Crystal  System  Method  F_restoring on Si at t = 39.12 fs [eV/Å]  F_restoring on Si at t = 49.34 fs [eV/Å]  F_restoring on Si at t = 59.2 fs [eV/Å]  F_restoring on Si at t = 74.84 fs [eV/Å]  F_restoring on Si at t = 89.36 fs [eV/Å]  F_restoring on Si at t = 107.17 fs [eV/Å]
oxygen-modified β-Si₃N₄(10-10) (formerly bare, 2 N substituted by 3 O, 0.8 per nm²)  recoil ejection of Si from the surface, kick along the outward normal to Si, 3 Si-N and 1 Si-O bonds to the surface, 2.20 Å below the highest atom, 1.32 nm² cell at 0 K, one trajectory at 22.26 eV recoil  r2SCAN molecular dynamics  3.55  2.34  1.73  0.76  0.53  0.36